Simulation summary

At the r2SCAN level, zinc impurity diffusion along the Σ7 [-111](321) STGB of FCC aluminum (remark: this method missed its lab check) shows a migration energy of the substitutional zinc–aluminum vacancy complex along [-111] of 0.67 eV, a migration energy of the substitutional zinc–aluminum vacancy complex along [1-45] of 0.71 eV, a Zn interstitial/interstitialcy migration energy, [-111] direction of 0.86 eV and a Zn interstitial/interstitialcy migration energy, [1-45] direction of 0.89 eV.